DFT results

formula; system; functional; remark; number of unpaired electrons per defect of charge +1; number of unpaired electrons per defect of charge 0; number of unpaired electrons per defect of charge -1; number of unpaired electrons per defect of charge -2; number of unpaired electrons per defect of charge -3; local magnetic moment on the Hf atom in charge state 0, within its PAW sphere [Bohr magnetons]
alpha-As₂Se₃; point defect Hf_As, Wyckoff position 4e, coordinated by 3 Se at 2.42 Å on average; r2SCAN+rVV10; the spin is unsure; 0.0; 1; 0.0; 1; 0.0; 0.05